formula, case, functional, Bader charge of Ga (ground state) [e], change in the Bader charge of Ga (from the perfect crystal) [e]
zincblende GaAs, "N_As–Ga_As, charge -2, atom: Ga with 4 Ga at 2.36 to 2.40 Å, part of the defect", r²SCAN, -0.04, -0.71